First-principles data

formula & space group & system & theory & remark & result & experiment \\
\hline
nickel tungstate (NiWO$_4$) & P2$_1$/c, #14 & - & PBEsol+U & - & calculated band gap 0.24 eV & NiWO4 (wolframite, P2/c): band gap 2.97 eV \\
AlAgRuMo$_5$ & Pmm2 & cadmium-for-aluminum substitution (Cd$_{Al}$), 1 out of 4 & DFT (r2SCAN) & - & substitution energy 2.21 eV & - \\
Au$_7$Ag$_3$ & P$\bar{1}$, #2 & neutral Ag on the Au site (AgAu) (site 1 of 4), periodic cell with 30 atoms & optB88-vdW & - & density of states within about 0.4 eV of the Fermi level 0.253 states/eV per atom & - \\
ScNi$_2$Ga & Fm$\bar{3}$m, #225 & (110) slab, thickness t = 4.2 Å & r2SCAN+rVV10 & - & density of states within about 0.2 eV of the Fermi level 0.614 states/eV per atom & - \\
Cs$_2$HfBr$_5$I & I4mm, #107 & - & DFT (LDA) & doubtful & electron effective mass 1.39 m_e & - \\
Co$_5$Pd$_3$ & R3m, #160 & (11$\bar{2}$0) slab, thickness t = 3.9 Å & MACE-MPA-0 (machine-learned potential) & - & surface energy 1.91 J/m2 & - \\
HfVO$_4$ & P2$_1$/c, #14 & (010) slab, thickness t = 7.7 Å & DFT (r2SCAN) & - & largest spin moment on one atom 1.534 μB & - \\
Mg$_3$RhAl$_3$Si$_2$ & P$\bar{6}$2m, #189 & (10$\bar{1}$0) slab, thickness t = 5.8 Å & DFT (PBEsol) & - & surface energy 1.16 J/m2 & - \\